| Formula | System | Method | Remark | Isotropic hyperfine parameter a for In-115 [MHz] | Principal value of A(¹¹⁵In) with the smallest magnitude [MHz] | Principal ¹¹⁵In hyperfine coupling constant of intermediate magnitude [MHz] | Principal value of A(¹¹⁵In) with the largest magnitude [MHz] |
|---|---|---|---|---|---|---|---|
| amorphous InGaZnO4 of low density (5.24 g/cm³) | In atom (neighbours O at 2.10, 2.15, 2.20 and 2.32 Å; nearest metal Zn at 3.15 Å; 2.25 Å from the defect) with the most spin in its sphere at an O vacancy holding one H (charge 0; as H on metal; the missing O was bonded to 1 In, 1 Ga and 1 Zn; nearest metals Zn at 2.1 Å, Ga at 2.2 Å, In at 2.3 Å, Zn at 2.8 Å and In at 3.0 Å) | LAK on r2SCAN geometries | not checked against measurements; a learned potential made the glass; the isotropic part lacks core polarization; this form is never the stable one in HSE06 | 6788 | 6696 | 6707 | 6962 |